LDA gives a (111)-oriented CaTiO3/CaHfO3 perovskite superlattice (repeated bilayer of 2 and 2 cation planes, free of stress, monoclinic space group Pc) (remark: not checked against measurements) a calculated band gap of 2.91 eV.